DFT-PBEsol run on GaAs, -2.4% uniaxial strain parallel to [110] finished: D_calc = 5.283 g/cm3, average nearest-neighbor distance ⟨dNN⟩ = 2.446 angstrom, min. As–1NN distance = 2.446 angstrom, distance from arsenic to the furthest atom in its first coordination sphere = 2.462 angstrom, mean transverse normal strain = 0.577 %; vs measured: unstrained GaAs (F-43m): density 5.3169 g/cm³ (single crystal, 298 K)
DFT-PBEsol run on Cu2O (space group Pn-3m, #224), (001) in-plane biaxial strain of -1.5% finished: D_calc = 6.295 g/cm3, average nearest-neighbor distance ⟨dNN⟩ = 1.831 angstrom, min. O–1NN distance = 1.831 angstrom, distance from oxygen to the furthest atom in its first coordination sphere = 1.831 angstrom, strain perpendicular to the (001) plane = 2.656 %; vs measured: unstrained Cu2O (Cu2O type, Pn-3m): density 6.1 g/cm³ (293 K, X-ray density)
DFT-PBEsol run on K4HBr3 (space group Pm-3m, #221) finished: D_calc = 2.462 g/cm3, average nearest-neighbor distance ⟨dNN⟩ = 3.223 angstrom, unit-cell edge length a = 6.446 angstrom, average distance d_avg from Br to the 6 nearest atoms = 3.223 angstrom, average distance d_avg from H to the 6 nearest atoms = 3.223 angstrom
DFT-PBEsol run on HgAlGaS4 (space group I-4, #82) finished: D_calc = 4.561 g/cm3, average nearest-neighbor distance ⟨dNN⟩ = 2.308 angstrom, unit-cell edge length a = 5.521 angstrom, length of lattice vector c = 10.16 angstrom, average distance d_avg from Ga to the 4 nearest atoms = 2.284 angstrom, average distance d_avg from Al to the 4 nearest atoms = 2.266 angstrom
DFT-PBEsol run on Mo2Al3 (space group I4/mmm, #139) finished: D_calc = 5.993 g/cm3, average nearest-neighbor distance ⟨dNN⟩ = 2.636 angstrom, unit-cell edge length a = 3.308 angstrom, length of lattice vector c = 13.82 angstrom, ⟨dNN⟩ (Mo site, 10-fold coordination) = 2.710 angstrom
DFT-PBEsol run on Nowotny–Juza LiZnP, -1.5% uniaxial strain parallel to [001] finished: D_calc = 3.767 g/cm3, average nearest-neighbor distance ⟨dNN⟩ = 2.455 angstrom, min. Zn–1NN distance = 2.455 angstrom, distance from zinc to the furthest atom in its first coordination sphere = 2.455 angstrom, mean transverse normal strain = 0.341 %
DFT-PBEsol run on TiF2 (space group Fm-3m) finished: D_calc = 4.311 g/cm3, average nearest-neighbor distance ⟨dNN⟩ = 2.206 angstrom, unit-cell edge length a = 5.096 angstrom, ⟨dNN⟩ (F site, 10-fold coordination) = 2.411 angstrom; vs measured: a = 5.156 Å (fluorite); TiF2 (phase not stated): density 3.79 g/cm³ (powder, 298 K)
DFT-PBEsol run on ordered Hg0.5Cd0.5S (space group R3m, #160) finished: D_calc = 6.223 g/cm3, average nearest-neighbor distance ⟨dNN⟩ = 2.534 angstrom, unit-cell edge length a = 4.148 angstrom, length of lattice vector c = 20.26 angstrom, ⟨dNN⟩ (Cd site, 4-fold coordination) = 2.530 angstrom
DFT-PBEsol run on InSc2N3 (space group P3m1, #156) finished: D_calc = 4.667 g/cm3, average nearest-neighbor distance ⟨dNN⟩ = 2.100 angstrom, unit-cell edge length a = 3.471 angstrom, length of lattice vector c = 8.416 angstrom, ⟨dNN⟩ (Sc site, 4-fold coordination) = 2.101 angstrom
DFT-PBEsol run on Ti2NbCN2 (space group P3m1, #156) finished: D_calc = 6.388 g/cm3, average nearest-neighbor distance ⟨dNN⟩ = 2.124 angstrom, unit-cell edge length a = 3.037 angstrom, length of lattice vector c = 7.442 angstrom, ⟨dNN⟩ (Nb site, 6-fold coordination) = 2.194 angstrom
DFT-PBEsol run on cubic BAs (space group F-43m, #216), +0.8% uniaxial strain parallel to [001] finished: D_calc = 5.226 g/cm3, average nearest-neighbor distance ⟨dNN⟩ = 2.068 angstrom, min. As–1NN distance = 2.068 angstrom, distance from arsenic to the furthest atom in its first coordination sphere = 2.068 angstrom, mean transverse normal strain = -0.160 %; vs measured: unstrained BAs (F-43m): density 5.22 g/cm³
DFT-PBEsol run on NbSiC2 (space group P3m1, #156) finished: D_calc = 4.950 g/cm3, average nearest-neighbor distance ⟨dNN⟩ = 1.952 angstrom, unit-cell edge length a = 3.195 angstrom, length of lattice vector c = 5.503 angstrom, ⟨dNN⟩ (Nb site, 4-fold coordination) = 2.076 angstrom